Calculations on magnesium substituting for gallium neighboring iron substituting for gallium (MgGa–FeGa) in β-Ga2O3 (charge -1, spin 5/2, on the Ga site with 6 O at a mean 2.00 Å and the Ga site with 6 O at a mean 2.00 Å, about C1 symmetry, nucleus: Fe with 6 O at 1.89 to 2.17 Å, part of the defect and with the most spin) with PBEsol on HSE06 geometries (remark: transition-metal guests' couplings missed their lab check; the orbital term is left out, and may be large) yield an isotropic component of the ⁵⁷Fe A tensor of -16.5 MHz and an anisotropic ⁵⁷Fe hyperfine coupling constant b (A∥ = a + 2b) of 0.14 MHz.
With r2SCAN on HSE06 geometries, we obtain for interstitial Fe in diamond-cubic Ge (Fd-3m) (at the measured lattice, charge +1, spin 3/2, about C3v symmetry, nucleus: Fe with 10 Ge at 2.52 to 2.92 Å, part of the defect and with the most spin) (remark: transition-metal guests' couplings missed their lab check; the orbital term is left out, and may be large) an isotropic component of the ⁵⁷Fe A tensor of -8.93 MHz and an anisotropic ⁵⁷Fe hyperfine coupling constant b (A∥ = a + 2b) of 1.57 MHz.